Simulation summary

orthorhombic TiMn2Pt3Sb3 (Imm2, no. 44)
functional: r2SCAN+rVV10
max. atomic moment: 4.22 μB
μ_0M_s: 0.59 T
magnitude of the spin polarization at the Fermi level: 100 %
E(lowest non-FM order) − E(FM): 38 meV per magnetic atom

L12 Zr3Al, (110) slab
functional: r2SCAN meta-GGA
specific surface energy: 1.97 J/m²

KLi5O3 (Pmma)
functional: DFT (PBE)
magnetization M: 0.00 μ_B/atom

orthorhombic Na2Mn3S4 (C222, no. 21)
functional: r2SCAN meta-GGA
average volume per atom: 23.8 Å^3/atom

hexagonal ThRu3Si2 (P6/mmm, no. 191), compare: mixture
functional: PBEsol against the same mixture
PBEsol decomposition energy ΔE_decomp (compound minus competing-phase mixture): 47 meV atom⁻¹

Ruddlesden-Popper Ba2SnO4
functional: G0W0 with the Bethe-Salpeter equation (from r2SCAN)
G0W0-BSE energy of the first direct exciton: 4.81 eV
calculated exciton binding energy E_b accounted for in the optical band gap: 0.37 eV

monoclinic LiV2O5F (Cm, no. 8)
functional: r2SCAN+U
remark: the crystal is unstable
upper limit of the electrochemical stability window vs. Li: 3.75 V
reduction potential vs. Li: 3.94 V

rhombohedral NiC3Bi (R-3m, no. 166)
functional: r2SCAN+rVV10
remark: the magnetic order is undecided
max. atomic moment: 0.26 μB
μ_0M_s: 0.04 T
magnitude of the spin polarization at the Fermi level: 36 %
E(lowest non-FM order) − E(FM): 0.0 meV per magnetic atom